{"formula": "NiAl", "sg": "Pm-3m", "case": "nickel self-interstitial (Ni_i)", "xc": "PBEsol + transition-state theory with r²SCAN vibrations", "remark": "the same calculation in r2SCAN missed its lab check on diffusion in compounds", "lg D of the migrating defect, D in cm² s⁻¹, 300 °C": -4.7}
{"formula": "Ti5Si3", "sg": "P6_3/mcm", "case": "titanium self-interstitial (Ti_i)", "xc": "PBEsol + transition-state theory with r²SCAN vibrations", "remark": "the same calculation in r2SCAN missed its lab check on diffusion in compounds; its lowest form is Ti on Si's site plus Si interstitial; a lower path may exist", "log10 of the defect diffusivity in the basal plane in cm²/s at 300 °C": -23.5}
{"formula": "Ru2Al3", "sg": "I4/mmm", "case": "substitutional Al on the Ru sublattice paired with a single Ru vacancy", "xc": "PBEsol + transition-state theory with r²SCAN vibrations", "remark": "the same calculation in r2SCAN missed its lab check on diffusion in compounds; uses lower magnetic states in which it wasn't relaxed", "log10 of the defect diffusivity in the basal plane in cm²/s at 300 °C": -24.5}
{"formula": "Al5Mo", "sg": "R-3c", "case": "interstitial Al", "xc": "r²SCAN + transition-state theory with r²SCAN vibrations", "remark": "this method missed its lab check on diffusion in compounds", "log10 of the defect diffusivity in the basal plane in cm²/s at 300 °C": -4.5}
{"formula": "Al3Ir", "sg": "P6_3/mmc", "case": "aluminum self-interstitial (Al_i)", "xc": "PBEsol + transition-state theory with r²SCAN vibrations", "remark": "the same calculation in r2SCAN missed its lab check on diffusion in compounds; may depend on the cell's size; may not be converged with the cell's size; the crystal distorts easily, so it may depend on the cell", "log10 of the defect diffusivity in the basal plane in cm²/s at 300 °C": -8.8}
{"formula": "atomic Al adsorbed on the Al-terminated (101) surface of Al3Hf (Strukturbericht D0_22)", "case": "without reconstruction, thermodynamically most stable termination", "xc": "RPBE + transition-state theory with r²SCAN vibrations", "remark": "the same calculation in r2SCAN missed its lab check on pure metals' adatoms", "log10 of the surface-defect hopping diffusivity in cm²/s at 300 °C, parallel to [010]": -3.4, "log10 of the mass-transfer surface diffusivity δ_s·D_s in cm^3/s along [010] at 100 °C, stoichiometric composition": -23.2, "log10 of the mass-transfer surface diffusivity δ_s·D_s in cm^3/s along [010] at 300 °C, stoichiometric composition": -18.3, "log10 of the mass-transfer surface diffusivity δ_s·D_s in cm^3/s along [010] at 400 °C, stoichiometric composition": -16.9}
{"formula": "Pd2Al3", "sg": "P-3m1", "case": "Al on Pd's site paired with one Pd vacancy", "xc": "r²SCAN + transition-state theory with r²SCAN vibrations", "remark": "this method missed its lab check on diffusion in compounds; a lower path may exist", "log10 of the defect diffusivity in the basal plane in cm²/s at 300 °C": -19.3}
{"formula": "CaSi", "sg": "Cmcm", "case": "silicon self-interstitial (Si_i)", "xc": "PBEsol + transition-state theory with r²SCAN vibrations", "remark": "the same calculation in r2SCAN missed its lab check on diffusion in compounds; a lower path may exist", "lg D of the migrating defect in the [001] direction (c axis), D in cm² s⁻¹, 300 °C": -3.6}
{"formula": "the Pd adatom on Pd/Si-terminated Fe2P-type Pd2Si(10-10)", "case": "ideal cut, lowest-energy termination", "xc": "RPBE + transition-state theory with r²SCAN vibrations", "remark": "the same calculation in r2SCAN missed its lab check on pure metals' adatoms; the vibrations may not be converged with the k-points; a lower path may exist; the crystal distorts easily, so it may depend on the cell; may be far off, as the crystal is nearly unstable", "log10 D of the defect itself, not weighted by its concentration, in cm²/s at 300 °C across [001]": -16.0, "log10 of the surface mass-transport diffusivity δD (cm³/s) at 100 °C across [001], stoichiometric crystal": -33.3, "log10 of the surface mass-transport diffusivity δD (cm³/s) at 300 °C across [001], stoichiometric crystal": -25.2, "log10 of the surface mass-transport diffusivity δD (cm³/s) at 400 °C across [001], stoichiometric crystal": -22.9}
{"formula": "W atom adsorbed on the (310) surface of bcc W", "case": "unreconstructed surface", "xc": "r²SCAN + transition-state theory with r²SCAN vibrations", "remark": "this method missed its lab check", "log10 of the surface-defect hopping diffusivity in cm²/s at 300 °C, parallel to [001]": -21.1, "log10 of the mass-transfer surface diffusivity δ_s·D_s in cm^3/s along [001] at 100 °C": -42.7, "log10 of the mass-transfer surface diffusivity δ_s·D_s in cm^3/s along [001] at 300 °C": -31.3, "log10 of the mass-transfer surface diffusivity δ_s·D_s in cm^3/s along [001] at 400 °C": -28.2}
{"formula": "Si adatom on Ni/Si-terminated fluorite NiSi2(331)", "case": "without reconstruction, thermodynamically most stable termination", "xc": "PBEsol + transition-state theory with r²SCAN vibrations", "remark": "the same calculation in r2SCAN missed its lab check on pure metals' adatoms; this ideal face wouldn't be stable in equilibrium", "log10 of the surface-defect hopping diffusivity in cm²/s at 300 °C, parallel to [-110]": -8.0}
{"formula": "HfSi", "sg": "Pnma", "case": "paired Hf and Si vacancies", "xc": "RPBE + transition-state theory with r²SCAN vibrations", "remark": "the same calculation in r2SCAN missed its lab check on diffusion in compounds", "log₁₀ of the defect's own diffusivity parallel to b (cm²/s, not multiplied by defect concentration) at 300 °C": -16.6}
{"formula": "Si vacancy on Rh-terminated Pnma Rh2Si(100)", "case": "without reconstruction, thermodynamically most stable termination", "xc": "RPBE + transition-state theory with r²SCAN vibrations", "remark": "the same calculation in r2SCAN missed its lab check on pure metals' adatoms", "log10 of the surface-defect hopping diffusivity in cm²/s at 300 °C, parallel to [010]": -14.8, "log10 of the mass-transfer surface diffusivity δ_s·D_s in cm^3/s along [010] at 100 °C, stoichiometric composition": -37.6, "log10 of the mass-transfer surface diffusivity δ_s·D_s in cm^3/s along [010] at 300 °C, stoichiometric composition": -28.1, "log10 of the mass-transfer surface diffusivity δ_s·D_s in cm^3/s along [010] at 400 °C, stoichiometric composition": -25.5}
{"formula": "Al6Re", "sg": "Cmcm", "case": "paired Al and Re vacancies", "xc": "PBEsol + transition-state theory with r²SCAN vibrations", "remark": "the same calculation in r2SCAN missed its lab check on diffusion in compounds; a lower path may exist; may depend on the cell's size", "lg D of the migrating defect in the [100] direction (a axis), D in cm² s⁻¹, 300 °C": -31.4}
{"formula": "Si adatom on RhSi(011) (MnP prototype, Si-terminated)", "case": "without reconstruction, thermodynamically most stable termination", "xc": "RPBE + transition-state theory with r²SCAN vibrations", "remark": "the same calculation in r2SCAN missed its lab check on pure metals' adatoms", "log10 D of the defect itself, not weighted by its concentration, in cm²/s at 300 °C across [100]": -9.1, "log10 of the surface mass-transport diffusivity δD (cm³/s) at 100 °C across [100], stoichiometric crystal": -25.6, "log10 of the surface mass-transport diffusivity δD (cm³/s) at 300 °C across [100], stoichiometric crystal": -20.2, "log10 of the surface mass-transport diffusivity δD (cm³/s) at 400 °C across [100], stoichiometric crystal": -18.7}
{"formula": "adsorbed atomic Sc on Al/Sc-terminated Al3Sc(211) (L1_2 structure)", "case": "without reconstruction, thermodynamically most stable termination", "xc": "RPBE + transition-state theory with r²SCAN vibrations", "remark": "the same calculation in r2SCAN missed its lab check on pure metals' adatoms; uses lower magnetic states in which it wasn't relaxed", "log10 of the surface-defect hopping diffusivity in cm²/s at 300 °C, parallel to [01-1]": -4.3, "log10 of the mass-transfer surface diffusivity δ_s·D_s in cm^3/s along [01-1] at 100 °C, stoichiometric composition": -30.3, "log10 of the mass-transfer surface diffusivity δ_s·D_s in cm^3/s along [01-1] at 300 °C, stoichiometric composition": -23.3, "log10 of the mass-transfer surface diffusivity δ_s·D_s in cm^3/s along [01-1] at 400 °C, stoichiometric composition": -21.3}
{"formula": "single ruthenium atom adsorbed on the aluminum-terminated (111) face of RuAl in the CsCl structure", "case": "without reconstruction, thermodynamically most stable termination", "xc": "PBEsol + transition-state theory with r²SCAN vibrations", "remark": "the same calculation in r2SCAN missed its lab check on pure metals' adatoms; this ideal face wouldn't be stable in equilibrium; uses lower magnetic states in which it wasn't relaxed", "common logarithm of the diffusion coefficient of the individual defect in cm²/s at 300 °C": -13.5, "log10(δD_s / cm³ s⁻¹) at 100 °C, stoichiometric crystal": -33.2, "log10(δD_s / cm³ s⁻¹) at 300 °C, stoichiometric crystal": -25.7, "log10(δD_s / cm³ s⁻¹) at 400 °C, stoichiometric crystal": -23.6}
{"formula": "Al vacancy on Al-terminated L12 Al3Lu(110)", "case": "without reconstruction, thermodynamically most stable termination", "xc": "RPBE + transition-state theory with r²SCAN vibrations", "remark": "the same calculation in r2SCAN missed its lab check on pure metals' adatoms; this ideal face wouldn't be stable in equilibrium", "log10 of the surface-defect hopping diffusivity in cm²/s at 300 °C, parallel to [001]": -7.0, "log10 of the mass-transfer surface diffusivity δ_s·D_s in cm^3/s along [001] at 100 °C, stoichiometric composition": -19.8, "log10 of the mass-transfer surface diffusivity δ_s·D_s in cm^3/s along [001] at 300 °C, stoichiometric composition": -16.2, "log10 of the mass-transfer surface diffusivity δ_s·D_s in cm^3/s along [001] at 400 °C, stoichiometric composition": -15.2}
{"formula": "Ni5Al3", "sg": "Cmmm", "case": "Ni on Al's site paired with one Al vacancy, with the a axis shorter than b", "xc": "RPBE + transition-state theory with r²SCAN vibrations", "remark": "the same calculation in r2SCAN missed its lab check on diffusion in compounds; a lower form of the defect may exist", "lg D of the migrating defect in the [001] direction (c axis), D in cm² s⁻¹, 300 °C": -13.8}
{"formula": "Si adatom on Mo/Si-terminated A15 Mo3Si(100)", "case": "without reconstruction, thermodynamically most stable termination", "xc": "PBEsol + transition-state theory with r²SCAN vibrations", "remark": "the same calculation in r2SCAN missed its lab check on pure metals' adatoms", "log10 of the defect diffusion coefficient in cm²/s at 300 °C along the slower of two orthogonal surface directions": -9.1, "log10 of the surface mass-transfer diffusivity δD in cm³/s at 100 °C along the slower-diffusing of two orthogonal surface axes of a stoichiometric crystal": -29.4, "log10 of the surface mass-transfer diffusivity δD in cm³/s at 300 °C along the slower-diffusing of two orthogonal surface axes of a stoichiometric crystal": -22.6, "log10 of the surface mass-transfer diffusivity δD in cm³/s at 400 °C along the slower-diffusing of two orthogonal surface axes of a stoichiometric crystal": -20.7}
{"formula": "Al3Ti", "sg": "I4/mmm", "case": "Al vacancy, D022 structure", "xc": "r²SCAN + transition-state theory with r²SCAN vibrations", "remark": "this method missed its lab check on diffusion in compounds", "log10 of the defect diffusivity in the basal plane in cm²/s at 300 °C": -10.0}
{"formula": "Si vacancy in the terminating Si layer of C49 TiSi2(010)", "case": "without reconstruction, thermodynamically most stable termination", "xc": "RPBE + transition-state theory with r²SCAN vibrations", "remark": "the same calculation in r2SCAN missed its lab check on pure metals' adatoms; this ideal face wouldn't be stable in equilibrium", "log10 D of the defect itself, not weighted by its concentration, in cm²/s at 300 °C across [100]": -7.0, "log10 of the surface mass-transport diffusivity δD (cm³/s) at 100 °C across [100], stoichiometric crystal": -24.1, "log10 of the surface mass-transport diffusivity δD (cm³/s) at 300 °C across [100], stoichiometric crystal": -19.8, "log10 of the surface mass-transport diffusivity δD (cm³/s) at 400 °C across [100], stoichiometric crystal": -18.6}
{"formula": "Ni adatom on Al/Ni-terminated D513 Ni2Al3(11-20)", "case": "unreconstructed surface", "xc": "RPBE + transition-state theory with r²SCAN vibrations", "remark": "the same calculation in r2SCAN missed its lab check on pure metals' adatoms; uses lower magnetic states in which it wasn't relaxed; this ideal face wouldn't be stable in equilibrium", "log10 of the surface-defect hopping diffusivity in cm²/s at 300 °C, parallel to [001]": -19.9, "log10 of the mass-transfer surface diffusivity δ_s·D_s in cm^3/s along [001] at 100 °C, stoichiometric composition": -41.4, "log10 of the mass-transfer surface diffusivity δ_s·D_s in cm^3/s along [001] at 300 °C, stoichiometric composition": -30.2, "log10 of the mass-transfer surface diffusivity δ_s·D_s in cm^3/s along [001] at 400 °C, stoichiometric composition": -27.1}
{"formula": "V_Al on the Al-terminated D0_22 Al3Ta(101) surface", "case": "without reconstruction, thermodynamically most stable termination", "xc": "RPBE + transition-state theory with r²SCAN vibrations", "remark": "the same calculation in r2SCAN missed its lab check on pure metals' adatoms; this ideal face wouldn't be stable in equilibrium", "log10 D of the defect itself, not weighted by its concentration, in cm²/s at 300 °C across [010]": -9.4, "log10 of the surface mass-transport diffusivity δD (cm³/s) at 100 °C across [010], stoichiometric crystal": -26.3, "log10 of the surface mass-transport diffusivity δD (cm³/s) at 300 °C across [010], stoichiometric crystal": -20.6, "log10 of the surface mass-transport diffusivity δD (cm³/s) at 400 °C across [010], stoichiometric crystal": -19.1}